compound  system  theory  remark  segregation energy relative to a substitutional site in bulk Al (negative = favorable segregation) [eV]
Si at the Σ19(331)[1-10] STGB in fcc Al  Al substitutional site, 3.9 Å off the boundary plane, 1 solute/0.87 nm²  r2SCAN  this method missed its lab check  -0.08